Simulation summary

DFT-r2SCAN predicts that CsAu3 [R-3m] has a magnetic moment of 0.0 μB per atom.
AMSET (r²SCAN's bands fitted to HSE06's, with spin-orbit coupling) predicts that KSnGeH [P3m1] (temperature: 300, bands: hse06, carriers: electrons, doping: 19) has a Seebeck coefficient with 10¹⁹ electrons per cm³ at 300 K by AMSET of -75 μV/K.
optB88-vdW predicts that IrTeI [P21/m] has a volume of 28 Å³ per atom.
DFT-r2SCAN gives Ti2PoO6 [P-31m] a calculated band gap of 1.7 eV.
DFT-r2SCAN predicts that NaZnP [P4/nmm] has an electron effective mass of 0.28 electron masses.
DFT-PBEsol gives Sc2B3H [R-3m] a phonon-limited resistivity at 300 K of 12 μΩ cm.
DFT-PBEsol predicts that Li2AuGe [F-43m] has a phonon-limited resistivity at 300 K of 12 μΩ cm.
r²SCAN, for the best-conducting or the mean polarisation gives Na3Au [P63/mcm] an energy of the lowest plasmon for the best-conducting or the mean polarisation of 6.92 eV.
r²SCAN+rVV10 predicts that BaB4O7 [R-3] has a formation energy of -2.7 eV per atom.
DFT-r2SCAN predicts that AcSbO4 [I41/a] has an electron effective mass of 0.41 electron masses.
r²SCAN+rVV10 gives CoTeSeCl2 [Cm] a volume of 23 Å³ per atom.
r²SCAN with spin-orbit coupling gives magnesium hafnate [R3c] a spin splitting at the valence edge in r2SCAN of 4 meV, a spin splitting at the conduction edge in r2SCAN of 41 meV and a valley splitting of the valence edge in r2SCAN of 0.000 meV.
DFT-PBE gives PbBi2O4 [C2/c] (element: Bi) a field gradient Vzz at Bi of -44.93 10²¹ V/m², an asymmetry η of the gradient at Bi of 0.52, a quadrupole coupling of ²⁰⁹Bi of 458.5 MHz and a frequency of ²⁰⁹Bi's highest NQR line of 74.7 MHz.
r²SCAN+rVV10, for the best-conducting or the mean polarisation predicts that KAcThTe4S2 [I4mm] (remark: above a zero of ε1 at 2.95 eV that is too damped to count) has an energy of the lowest plasmon for the best-conducting or the mean polarisation of 12.02 eV.
DFT-r2SCAN predicts that SrAgBi [P63/mmc] has a density of 7.41 g/cm³, an energy above competing phases of -35 meV/atom and a states at Fermi level of 0.01 per eV per atom.
r²SCAN+rVV10 gives Ba3Bi5Sb4 [P4/mmm] a magnetic moment of 0.0 μB per atom.